Computed values

With r2SCAN, we obtain for bcc As an average DOS within approximately ±0.2 eV of the Fermi level of 0.511 states/eV per atom, a mean magnitude of the group velocity on the Fermi surface of 15.15 10⁵ m/s, a G_VRH of 31.47 GPa, a Hill Young's modulus EH of 84.42 GPa, an elastic stiffness constant C11 of 139.8 GPa and an elastic stiffness constant C12 of 62.98 GPa. Experiment gives As (R-3m) a Young's modulus of 75.8 GPa.